Simulation summary

When Bi1 In3 S4 [Cc, no. 9] is calculated with r2SCAN+rVV10, the bulk/shear modulus ratio is 2.36, the speed of sound (longitudinal) is 3.24 km s⁻¹, the shear wave velocity is 1.69 km s⁻¹, the mean sound speed is 1.89 km s⁻¹, the characteristic Debye temperature Θ is 191 K and the κ_L,min is 0.43 W m-1 K-1.
When Al2 Mo5 Ti1 [P-4m2, no. 115] is calculated with r2SCAN (remark: metallic, and in good metals electrons carry most of the heat), the bulk/shear modulus ratio is 1.89, the speed of sound (longitudinal) is 6.81 km s⁻¹, the shear wave velocity is 3.79 km s⁻¹, the mean sound speed is 4.22 km s⁻¹, the characteristic Debye temperature Θ is 507 K and the κ_L,min is 1.3 W m-1 K-1.
We ran r2SCAN on Ga1 O4 V1 [Cmcm, no. 63] and found that its bulk/shear modulus ratio is 1.75, its speed of sound (longitudinal) is 6.63 km s⁻¹, its shear wave velocity is 3.78 km s⁻¹, its mean sound speed is 4.20 km s⁻¹, its characteristic Debye temperature Θ is 554 K and its κ_L,min is 1.6 W m-1 K-1.
We ran r2SCAN on RuAsTe [P21/c] and found that its bulk/shear modulus ratio is 1.42, its speed of sound (longitudinal) is 5.50 km s⁻¹, its shear wave velocity is 3.31 km s⁻¹, its mean sound speed is 3.67 km s⁻¹, its characteristic Debye temperature Θ is 402 K and its κ_L,min is 0.92 W m-1 K-1.
We ran r2SCAN+rVV10 on In1 La2 N1 Sr1 [P4/mmm, no. 123] (remark: metallic, and in good metals electrons carry most of the heat) and found that its bulk/shear modulus ratio is 1.50, its speed of sound (longitudinal) is 4.43 km s⁻¹, its shear wave velocity is 2.63 km s⁻¹, its mean sound speed is 2.91 km s⁻¹, its characteristic Debye temperature Θ is 288 K and its κ_L,min is 0.59 W m-1 K-1.
We ran r2SCAN on La4 Pd1 Ru2 [Fdd2, no. 43] (remark: metallic, and in good metals electrons carry most of the heat) and found that its bulk/shear modulus ratio is 2.70, its speed of sound (longitudinal) is 3.08 km s⁻¹, its shear wave velocity is 1.53 km s⁻¹, its mean sound speed is 1.72 km s⁻¹, its characteristic Debye temperature Θ is 172 K and its κ_L,min is 0.38 W m-1 K-1.
We ran r2SCAN on Bi4 Pd2 Rh1 [C2/m, no. 12] (remark: metallic, and in good metals electrons carry most of the heat) and found that its bulk/shear modulus ratio is 2.82, its speed of sound (longitudinal) is 3.28 km s⁻¹, its shear wave velocity is 1.61 km s⁻¹, its mean sound speed is 1.81 km s⁻¹, its characteristic Debye temperature Θ is 186 K and its κ_L,min is 0.43 W m-1 K-1.
We ran r2SCAN+rVV10 on La1 Te8 Y6 [Fm-3m, no. 225] (remark: metallic, and in good metals electrons carry most of the heat) and found that its bulk/shear modulus ratio is 1.76, its speed of sound (longitudinal) is 4.11 km s⁻¹, its shear wave velocity is 2.34 km s⁻¹, its mean sound speed is 2.60 km s⁻¹, its characteristic Debye temperature Θ is 247 K and its κ_L,min is 0.50 W m-1 K-1.
When Mn1 Ru1 Sb1 Ti1 [F-43m, no. 216] is calculated with r2SCAN, the bulk/shear modulus ratio is 1.84, the speed of sound (longitudinal) is 6.35 km s⁻¹, the shear wave velocity is 3.56 km s⁻¹, the mean sound speed is 3.96 km s⁻¹, the characteristic Debye temperature Θ is 484 K and the κ_L,min is 1.3 W m-1 K-1.
We ran r2SCAN on Ca4 Pd1 Pt2 [R-3m, no. 166] (remark: metallic, and in good metals electrons carry most of the heat) and found that its bulk/shear modulus ratio is 2.19, its speed of sound (longitudinal) is 3.74 km s⁻¹, its shear wave velocity is 1.99 km s⁻¹, its mean sound speed is 2.23 km s⁻¹, its characteristic Debye temperature Θ is 230 K and its κ_L,min is 0.52 W m-1 K-1.
We ran r2SCAN on Ba2 O6 Ru1 Ti1 [Fm-3m, no. 225] and found that its bulk/shear modulus ratio is 1.73, its speed of sound (longitudinal) is 6.94 km s⁻¹, its shear wave velocity is 3.96 km s⁻¹, its mean sound speed is 4.41 km s⁻¹, its characteristic Debye temperature Θ is 561 K and its κ_L,min is 1.5 W m-1 K-1.
When C24H30Cd2N2O10 [P-1, no. 2] is calculated with r2SCAN+rVV10, the bulk/shear modulus ratio is 2.44, the speed of sound (longitudinal) is 3.87 km s⁻¹, the shear wave velocity is 1.99 km s⁻¹, the mean sound speed is 2.23 km s⁻¹, the characteristic Debye temperature Θ is 322 K and the κ_L,min is 1.0 W m-1 K-1.
When Cu4SiP10 [R3m] is calculated with r2SCAN (remark: metallic, and in good metals electrons carry most of the heat), the bulk/shear modulus ratio is 1.35, the speed of sound (longitudinal) is 6.59 km s⁻¹, the shear wave velocity is 4.03 km s⁻¹, the mean sound speed is 4.44 km s⁻¹, the characteristic Debye temperature Θ is 518 K and the κ_L,min is 1.2 W m-1 K-1.
When Co2 Fe1 Pt6 [Fmmm, no. 69] is calculated with r2SCAN (remark: metallic, and in good metals electrons carry most of the heat), the bulk/shear modulus ratio is 2.50, the speed of sound (longitudinal) is 4.54 km s⁻¹, the shear wave velocity is 2.32 km s⁻¹, the mean sound speed is 2.60 km s⁻¹, the characteristic Debye temperature Θ is 320 K and the κ_L,min is 0.87 W m-1 K-1.
When Nb2Fe3Al [P63/mmc] is calculated with r2SCAN (remark: metallic, and in good metals electrons carry most of the heat), the bulk/shear modulus ratio is 1.82, the speed of sound (longitudinal) is 6.12 km s⁻¹, the shear wave velocity is 3.44 km s⁻¹, the mean sound speed is 3.83 km s⁻¹, the characteristic Debye temperature Θ is 475 K and the κ_L,min is 1.3 W m-1 K-1.
When O4 Ta1 V1 [I41md, no. 109] is calculated with r2SCAN+U, the bulk/shear modulus ratio is 2.20, the speed of sound (longitudinal) is 7.10 km s⁻¹, the shear wave velocity is 3.78 km s⁻¹, the mean sound speed is 4.22 km s⁻¹, the characteristic Debye temperature Θ is 563 K and the κ_L,min is 1.6 W m-1 K-1.
We ran r2SCAN on Ge1 La2 Pd6 [C2/m, no. 12] (remark: metallic, and in good metals electrons carry most of the heat) and found that its bulk/shear modulus ratio is 3.66, its speed of sound (longitudinal) is 4.17 km s⁻¹, its shear wave velocity is 1.86 km s⁻¹, its mean sound speed is 2.10 km s⁻¹, its characteristic Debye temperature Θ is 235 K and its κ_L,min is 0.62 W m-1 K-1.
When As1 Au3 Sn4 [Cmmm, no. 65] is calculated with r2SCAN (remark: metallic, and in good metals electrons carry most of the heat), the bulk/shear modulus ratio is 3.28, the speed of sound (longitudinal) is 3.23 km s⁻¹, the shear wave velocity is 1.51 km s⁻¹, the mean sound speed is 1.70 km s⁻¹, the characteristic Debye temperature Θ is 177 K and the κ_L,min is 0.43 W m-1 K-1.
When BaMg5 [P6/mmm] is calculated with r2SCAN (remark: metallic, and in good metals electrons carry most of the heat), the bulk/shear modulus ratio is 1.46, the speed of sound (longitudinal) is 4.77 km s⁻¹, the shear wave velocity is 2.85 km s⁻¹, the mean sound speed is 3.16 km s⁻¹, the characteristic Debye temperature Θ is 305 K and the κ_L,min is 0.61 W m-1 K-1.
When β-K2SO4-type Cs2SeO4 [Pnma, no. 62] is calculated with r2SCAN, the bulk/shear modulus ratio is 2.08, the speed of sound (longitudinal) is 3.01 km s⁻¹, the shear wave velocity is 1.63 km s⁻¹, the mean sound speed is 1.82 km s⁻¹, the characteristic Debye temperature Θ is 194 K and the κ_L,min is 0.45 W m-1 K-1.
When Al4 Cu2 Fe1 [I4/mmm, no. 139] is calculated with r2SCAN (remark: metallic, and in good metals electrons carry most of the heat), the bulk/shear modulus ratio is 1.59, the speed of sound (longitudinal) is 6.67 km s⁻¹, the shear wave velocity is 3.90 km s⁻¹, the mean sound speed is 4.33 km s⁻¹, the characteristic Debye temperature Θ is 535 K and the κ_L,min is 1.4 W m-1 K-1.
We ran r2SCAN on NbMnFe [Imma] (remark: metallic, and in good metals electrons carry most of the heat) and found that its bulk/shear modulus ratio is 1.55, its speed of sound (longitudinal) is 5.79 km s⁻¹, its shear wave velocity is 3.41 km s⁻¹, its mean sound speed is 3.78 km s⁻¹, its characteristic Debye temperature Θ is 469 K and its κ_L,min is 1.2 W m-1 K-1.
When Mo3 O10 Rb2 [C2/c, no. 15] is calculated with r2SCAN, the bulk/shear modulus ratio is 2.39, the speed of sound (longitudinal) is 3.04 km s⁻¹, the shear wave velocity is 1.58 km s⁻¹, the mean sound speed is 1.77 km s⁻¹, the characteristic Debye temperature Θ is 202 K and the κ_L,min is 0.51 W m-1 K-1.
We ran r2SCAN on Hf3 P2 [Pnma, no. 62] (remark: metallic, and in good metals electrons carry most of the heat) and found that its bulk/shear modulus ratio is 1.85, its speed of sound (longitudinal) is 4.97 km s⁻¹, its shear wave velocity is 2.79 km s⁻¹, its mean sound speed is 3.10 km s⁻¹, its characteristic Debye temperature Θ is 353 K and its κ_L,min is 0.86 W m-1 K-1.
We ran r2SCAN on Mo5 Ti1 V2 [I4/mmm, no. 139] (remark: metallic, and in good metals electrons carry most of the heat) and found that its bulk/shear modulus ratio is 3.44, its speed of sound (longitudinal) is 6.10 km s⁻¹, its shear wave velocity is 2.79 km s⁻¹, its mean sound speed is 3.15 km s⁻¹, its characteristic Debye temperature Θ is 381 K and its κ_L,min is 1.1 W m-1 K-1.
When B1 S1 Se1 [P-1, no. 2] is calculated with r2SCAN+rVV10, the bulk/shear modulus ratio is 1.47, the speed of sound (longitudinal) is 3.16 km s⁻¹, the shear wave velocity is 1.89 km s⁻¹, the mean sound speed is 2.09 km s⁻¹, the characteristic Debye temperature Θ is 220 K and the κ_L,min is 0.48 W m-1 K-1.
We ran r2SCAN on Be1 P2 [P41212, no. 92] and found that its bulk/shear modulus ratio is 1.33, its speed of sound (longitudinal) is 8.56 km s⁻¹, its shear wave velocity is 5.25 km s⁻¹, its mean sound speed is 5.79 km s⁻¹, its characteristic Debye temperature Θ is 679 K and its κ_L,min is 1.6 W m-1 K-1.
We ran r2SCAN on Ru1 Sc1 Zn4 [F-43m, no. 216] (remark: metallic, and in good metals electrons carry most of the heat) and found that its bulk/shear modulus ratio is 1.70, its speed of sound (longitudinal) is 5.57 km s⁻¹, its shear wave velocity is 3.20 km s⁻¹, its mean sound speed is 3.55 km s⁻¹, its characteristic Debye temperature Θ is 435 K and its κ_L,min is 1.1 W m-1 K-1.
We ran r2SCAN on La4 O19 Os6 [I23, no. 197] and found that its bulk/shear modulus ratio is 2.18, its speed of sound (longitudinal) is 5.08 km s⁻¹, its shear wave velocity is 2.71 km s⁻¹, its mean sound speed is 3.03 km s⁻¹, its characteristic Debye temperature Θ is 386 K and its κ_L,min is 1.1 W m-1 K-1.
When B4 Cr1 Mo3 [Imm2, no. 44] is calculated with r2SCAN (remark: metallic, and in good metals electrons carry most of the heat), the bulk/shear modulus ratio is 1.37, the speed of sound (longitudinal) is 8.49 km s⁻¹, the shear wave velocity is 5.16 km s⁻¹, the mean sound speed is 5.70 km s⁻¹, the characteristic Debye temperature Θ is 790 K and the κ_L,min is 2.3 W m-1 K-1.
We ran r2SCAN+rVV10 on Ag2 Ba6 Zn1 [Fmmm, no. 69] (remark: metallic, and in good metals electrons carry most of the heat) and found that its bulk/shear modulus ratio is 1.75, its speed of sound (longitudinal) is 2.47 km s⁻¹, its shear wave velocity is 1.40 km s⁻¹, its mean sound speed is 1.56 km s⁻¹, its characteristic Debye temperature Θ is 133 K and its κ_L,min is 0.24 W m-1 K-1.
We ran r2SCAN on F7 Rb3 Se1 [P4/mbm, no. 127] and found that its bulk/shear modulus ratio is 2.32, its speed of sound (longitudinal) is 3.37 km s⁻¹, its shear wave velocity is 1.76 km s⁻¹, its mean sound speed is 1.97 km s⁻¹, its characteristic Debye temperature Θ is 223 K and its κ_L,min is 0.55 W m-1 K-1.